Calculated properties

| crystal | space group | case | method | remark | result | experimental value |
|---|---|---|---|---|---|---|
| Ca4Pd4ZnHg | C2/m | - | GGA-PBEsol | - | density of states within about 0.2 eV of the Fermi level 0.417 states/eV per atom | - |
| trigonal S3SeTaW | P3m1 | - | r2SCAN-L | - | density of states within about 0.2 eV of the Fermi level 0.427 states/eV per atom | - |
| tetragonal CdNi2Sc3 | P4/mmm | - | LDA (VWN) | - | density of states within about 0.2 eV of the Fermi level 0.721 states/eV per atom | - |
| tetragonal In6Ir | P4/mmm | +3% biaxial strain in the (110) plane | HISS | - | density of states within about 0.2 eV of the Fermi level 0.377 states/eV per atom; mean in-plane stress, positive in tension 1.854 GPa | - |
| monoclinic Al2InNSb2 | Cm | - | HISS | - | density of states within about 0.2 eV of the Fermi level 0.210 states/eV per atom | - |
| orthorhombic Al3Co | Cmcm | on the lattice of AgAl3 | HSE06 | - | density of states within about 0.2 eV of the Fermi level 0.345 states/eV per atom | - |
| CaMgIn | P4/nmm | at 4 GPa | HSE06 | - | density of states within about 0.2 eV of the Fermi level 0.392 states/eV per atom | - |
| VFeSb | P63/mmc | +1.5% uniaxial strain along [1-100] | GGA-PBEsol | - | density of states within about 0.2 eV of the Fermi level 1.388 states/eV per atom; energy relative to the unstrained cell 1.667 meV/atom; uniaxial stress, positive in tension 2.369 GPa | - |
| orthorhombic AuHgPd2Sc2 | Amm2 | - | MS-PBEl | - | density of states within about 0.2 eV of the Fermi level 0.460 states/eV per atom | - |
| orthorhombic N4NbTa2V | Pmm2 | - | rVV10 | - | density of states within about 0.2 eV of the Fermi level 0.074 states/eV per atom | - |
| trigonal N4TaVZr2 | P3m1 | - | vdW-DF | doubtful: the average over energy may be far from the value at the Fermi level itself, and can even change the other way | density of states within about 0.2 eV of the Fermi level 0.437 states/eV per atom | - |
| ZrInSi2 | P4/mmm | on the lattice of ZrInAl2 | optB88-vdW | - | density of states within about 0.2 eV of the Fermi level 0.544 states/eV per atom | - |
| tetragonal CdPtW | P4/nmm | -3% biaxial strain in the (001) plane | WC | - | density of states within about 0.2 eV of the Fermi level 0.403 states/eV per atom | - |
| MnSn | P213 | - | GGA-PBEsol | - | density of states within about 0.2 eV of the Fermi level 0.554 states/eV per atom; spin polarisation near the Fermi level -32.07 %; largest spin moment on one atom 2.408 μB | - |
| hexagonal In3Ru2Ti3 | P-62m | - | r²SCAN | - | density of states within about 0.2 eV of the Fermi level 0.733 states/eV per atom | - |
| RhTeS2 | C2/m | - | LDA | - | density of states within about 0.2 eV of the Fermi level 0.297 states/eV per atom; mean Fermi velocity 6.110 10⁵ m/s | - |
| tetragonal Pt8Ta | I4/mmm | -0.8% uniaxial strain along [100] | GGA-PBEsol | - | density of states within about 0.2 eV of the Fermi level 0.857 states/eV per atom; energy relative to the unstrained cell 0.870 meV/atom; uniaxial stress, positive in tension -2.251 GPa | - |
| Ta3Cr2 | I4/mmm | on the lattice of Ta3Mo2 | GGA-PBEsol | - | density of states within about 0.2 eV of the Fermi level 1.297 states/eV per atom | - |
| monoclinic Ba2In3Mg | Cm | at 1.5 GPa | GGA-PBEsol | - | density of states within about 0.2 eV of the Fermi level 0.582 states/eV per atom | - |
| tetragonal MoRh | P4/mmm | - | GGA-PBEsol | - | density of states within about 0.2 eV of the Fermi level 0.512 states/eV per atom; mean Fermi velocity 7.329 10⁵ m/s | - |
| cubic Au4PdYb | F-43m | - | GGA-PBEsol | doubtful: two programs disagree under PBEsol | density of states within about 0.2 eV of the Fermi level 2.479 states/eV per atom | - |
| CrB-type YCo | Cmcm | - | MS-PBEl | - | density of states within about 0.2 eV of the Fermi level 0.976 states/eV per atom; mean Fermi velocity 1.800 10⁵ m/s | - |
| monoclinic As2Mg | P21/m | - | r²SCAN | - | density of states within about 0.2 eV of the Fermi level 0.142 states/eV per atom | - |
| MgCuTe2 | Amm2 | on the lattice of MgAgTe2 | WC | - | density of states within about 0.2 eV of the Fermi level 0.493 states/eV per atom; mean Fermi velocity 4.459 10⁵ m/s | - |
| CrB-type SiY | - | - | GGA-PBEsol | - | density of states within about 0.2 eV of the Fermi level 0.534 states/eV per atom; mean Fermi velocity 4.297 10⁵ m/s | - |
| tetragonal GaZnZr2 | P4/mmm | on the lattice of Zr2ZnAl | LDA | - | density of states within about 0.2 eV of the Fermi level 0.779 states/eV per atom; mean Fermi velocity 3.427 10⁵ m/s | - |
| CrNiIrPt | Pmmm | - | r2SCAN+rVV10 | - | density of states within about 0.2 eV of the Fermi level 1.018 states/eV per atom; mean Fermi velocity 3.166 10⁵ m/s; spin polarisation near the Fermi level 47.46 %; largest spin moment on one atom 2.711 μB | - |
| tetragonal AuCa4Cu | I422 | -2% biaxial strain in the (001) plane | GGA-PBEsol | - | density of states within about 0.2 eV of the Fermi level 0.719 states/eV per atom; energy relative to the unstrained cell 5.432 meV/atom; mean in-plane stress, positive in tension -1.585 GPa | - |
| hexagonal CrS | P63/mmc | on the lattice of CrSe | r2SCAN+rVV10 | - | density of states within about 0.2 eV of the Fermi level 0.434 states/eV per atom; mean Fermi velocity 2.829 10⁵ m/s; spin polarisation near the Fermi level 100 %; largest spin moment on one atom 3.856 μB | unstrained CrS (C2/c): ordered moment = 3.4 μB (for Cr, 77 K) |
| orthorhombic Al4Ga3InLa2 | Amm2 | -1.6% uniaxial strain along [001] | HSE06 | - | density of states within about 0.2 eV of the Fermi level 0.447 states/eV per atom; energy relative to the unstrained cell 1.343 meV/atom; uniaxial stress, positive in tension -1.190 GPa | - |
| tetragonal Cu4Si | I4/m | +0.75% uniaxial strain along [001] | optB88-vdW | - | density of states within about 0.2 eV of the Fermi level 0.266 states/eV per atom; energy relative to the unstrained cell 0.199 meV/atom; uniaxial stress, positive in tension 0.748 GPa | - |
| ThSi2-type Si2Y | - | +1.5% biaxial strain in the (001) plane, other dimensions held | GGA-PBEsol | - | density of states within about 0.2 eV of the Fermi level 0.432 states/eV per atom; energy relative to the unstrained cell 4.818 meV/atom; mean in-plane stress, positive in tension 2.796 GPa | - |